| Compound | Symmetry | System | Method | Heat of formation [eV atom⁻¹] |
|---|---|---|---|---|
| GaInB₂P₂Sb₂ | No. 156 | 3 + 3 superlattice | LDA | 0.07 |
| WMoZr₂N₄ | No. 187 | 3 + 3 superlattice | PBE | -0.84 |
| B4AsPSb2 | R3m | 1 + 1 superlattice | LDA | 0.19 |
| Ni₃Co₃MoW | No. 187 | 1 + 1 superlattice | RPBE | -0.03 |